Simulation summary

| Formula | Space group | Method | Modulus of rigidity [GPa] | Young's modulus [GPa] |
|---|---|---|---|---|
| triclinic V2Be2BaO8 | P-1 | r2SCAN+rVV10 | 53 | 129 |